## layer of atomic F on the Si-terminated CoSi2(111) surface, 4.0 at./nm² of F
rev-vdW-DF2 results
remark: this method missed its lab check on pure metals; the thin clean slab is slightly more stable with its upper planes slid
mean adsorption energy per F atom (F taken from gaseous HF minus ½ H2, negative if exothermic): -1.20 eV

## layer of atomic F on the W(110) surface, 5.3 at./nm² of F
BEEF-vdW on rescaled rev-vdW-DF2 geometries results
remark: the same calculation in rev-vdW-DF2 missed its lab check on pure metals
mean adsorption energy per F atom (F taken from gaseous HF minus ½ H2, negative if exothermic): -1.23 eV

## layer of atomic F on the Ni/Si-terminated NiSi(111) surface, axes b < a < c, 5.2 F atoms/nm²
r2SCAN+rVV10 on rescaled rev-vdW-DF2 geometries results
remark: the same calculation in rev-vdW-DF2 missed its lab check on pure metals
mean adsorption energy per F atom (F taken from gaseous HF minus ½ H2, negative if exothermic): -1.78 eV

## layer of atomic F on the Al-terminated θ-CuAl2(001) surface, 9.6 at./nm² of F
rev-vdW-DF2 results
remark: this method missed its lab check on pure metals; the layer reconstructs the surface, and other reconstructions may be lower
mean adsorption energy per F atom (F taken from gaseous HF minus ½ H2, negative if exothermic): -1.89 eV

## layer of atomic F on the Si-terminated tetragonal MoSi2(112) surface, 4.8 at./nm² of F
r2SCAN+rVV10 on rescaled rev-vdW-DF2 geometries results
remark: the same calculation in rev-vdW-DF2 missed its lab check on pure metals
mean adsorption energy per F atom (F taken from gaseous HF minus ½ H2, negative if exothermic): -1.72 eV

## a layer of atomic F on the Si-terminated IrSi(011) surface, axes b < a < c, 10.2 F atoms/nm²
BEEF-vdW on rescaled rev-vdW-DF2 geometries results
remark: the same calculation in rev-vdW-DF2 missed its lab check on pure metals; metastable, as a structure with another adatom moved lies lower
mean adsorption energy per F atom (F taken from gaseous HF minus ½ H2, negative if exothermic): -0.91 eV

## layer of atomic F on the Ir(111) surface, 10.3 at./nm² of F
r2SCAN+rVV10 on rescaled rev-vdW-DF2 geometries results
remark: the same calculation in rev-vdW-DF2 missed its lab check on pure metals
mean adsorption energy per F atom (F taken from gaseous HF minus ½ H2, negative if exothermic): 0.22 eV

## layer of atomic F on the Al/Ni-terminated NiAl(110) surface, 10.0 at./nm² of F
rev-vdW-DF2 results
remark: this method missed its lab check on pure metals; metastable, as a structure with a displaced host atom lies lower
mean adsorption energy per F atom (F taken from gaseous HF minus ½ H2, negative if exothermic): -1.12 eV